compound & space group & system & functional & remark & O 1s core-level shift relative to the same site in the perfect crystal [eV] & ΔE_B(O 1s) relative to the perfect-crystal O site average [eV] \\
\hline
monoclinic IGZO & P2/m & complex formed by fluorine at an interstitial site and an aluminum substitutional on gallium (F_i–Al_Ga), Ga and Zn ordered in rows, charge -1, atom: O with 1 Ga at 1.81 Å, 1 Al at 1.90 Å, 2 Zn at 2.18 Å and 1 F at 2.27 Å, 1.9 Å from the defect & HSE06 ΔSCF on r2SCAN geometries & such values missed their lab check & -1.07 & -0.80 \\